Si(100)-(2×1), with one OH and one H on each dimer, and every OH on the same side of the row, etch step (*Si)2(*SiH)Si(OH) + HF(g) → (*Si)2SiF(OH) + *SiH2 (HF breaking the Si-Si dimer bond), 1.18 nm² cell by RPBE//r2SCAN+rVV10 (remark: not checked against measurements) → adsorption energy before reaction (negative if bound) -0.44 eV, reaction energy ΔE_r from the isolated reactants to the product -0.83 eV
hydroxylated α-cristobalite SiO2(101) with 4.9 single silanols per nm², reaction O-H* + AlMe3 → O-AlMe2* + CH4 (first ligand exchange), 1.63 nm² simulation cell by ωB97M-V//r2SCAN+rVV10 with a CCSD(T) cluster correction (remark: not checked against measurements) → adsorption energy before reaction (negative if bound) -1.07 eV, E(separated products) − E(separated reactants) -2.50 eV, reaction energy excluding product desorption (separated reactants to adsorbed products) -2.66 eV, desorption energy of the gaseous product 0.17 eV